beta-calcium tetraborate | an optimally tuned hybrid (PBE-based) | computed direct–fundamental bandgap difference (optimally tuned hybrid functional): 0.34 eV | tuned amount of Fock exchange in the short range: 36.0 % | Wannier spread Ω of the orbital used for tuning: 0.82 Å²
tetragonal LGSe (LiGaSe₂) in I4̄2d | an optimally tuned hybrid (PBE-based, with a spin-orbit correction) | computed direct–fundamental bandgap difference (optimally tuned hybrid functional): 0.00 eV
monoclinic cesium aluminum telluride (CsAlTe₂) in C2/c | an optimally tuned hybrid (PBE-based, with a spin-orbit correction) | computed direct–fundamental bandgap difference (optimally tuned hybrid functional): 0.00 eV
Mg2CdBe2Te5 in P21 | an optimally tuned hybrid (PBE-based, with a spin-orbit correction) | computed direct–fundamental bandgap difference (optimally tuned hybrid functional): 0.09 eV